Simulation summary

compound	space group	method	remark	magnetization M [Bohr magnetons per atom]
orthorhombic EuF5LiMg	Amm2, orthorhombic	r2SCAN meta-GGA	the magnetic order is undecided	0.88
Sc2CoSi2	C2/m	r2SCAN meta-GGA	the magnetic order is undecided	0.02
rhombohedral Li2O6OsV	R3, rhombohedral	r2SCAN+U	-	0.00
cubic FePoZr	F-43m, cubic	r2SCAN meta-GGA	-	0.00
orthorhombic Ba4Mo13N7O14	Pmna, orthorhombic	r2SCAN meta-GGA	the magnetic order is undecided	0.07
orthorhombic GaIn2NiO6	Amm2, orthorhombic	r2SCAN+U	-	0.00
hexagonal Au2HgIn3Y3	P-62m, hexagonal	r2SCAN meta-GGA	-	0.00
orthorhombic ILuO4Y2	Cmcm, orthorhombic	HSE06 hybrid DFT	-	0.00